{"compound": "MgPb4SSe4", "space_group": "I4/m", "method": "PBEsol", "mean electron mass [m_e]": 0.19}
{"compound": "ZrMoWO8", "space_group": "Cm", "system": "+0.75% uniaxial strain along [010]", "method": "GLLB-SC", "theoretical band gap [eV]": 5.06}